Computed values

NbTaZrN₃ [No. 38] by DFT (PBE) (remark: doubtful: it includes the strain energy of another functional's geometry) → energy of formation -1.51 eV per atom
Ca3Mn4BiO12 [Pm] by PBE+U → energy of formation -2.35 eV per atom
Pb₂CGe [No. 156] by rev-vdW-DF2 → energy of formation 0.96 eV per atom
Sr₂TeO₅ [No. 15] by DFT (PBEsol) → energy of formation -2.23 eV per atom
In₂SnTe₄ [No. 119] by LAK (remark: doubtful: it includes the strain energy of another functional's geometry) → energy of formation -0.17 eV per atom
K5ClBr4 [I4/mmm] by PBEsol+D3 → energy of formation -2.13 eV per atom
InTaS₂ [No. 194] by DFT (PBEsol) (remark: doubtful: it includes the strain energy of another functional's geometry) → energy of formation -0.92 eV per atom
Mo₈ZrHf₃ [No. 160] by PET-OMAD-S (machine-learned potential) → energy of formation -0.15 eV per atom
ZrSiO4 [F-43m] by DFT (r2SCAN) → energy of formation -3.25 eV per atom [expt.: ZrSiO4 (zircon, I41/amd): formation enthalpy = -2033.4 kJ/mol (298 K)]
VTi₃Hf₂N₆ [No. 8] by DFT (r2SCAN) → energy of formation -1.78 eV per atom
HfWSi4 [Amm2] by PW91 (remark: doubtful: it includes the strain energy of another functional's geometry) → energy of formation -0.17 eV per atom
Zn₂AsI [No. 160] by r2SCAN+D3(BJ) (remark: doubtful: it includes the strain energy of another functional's geometry) → energy of formation -0.41 eV per atom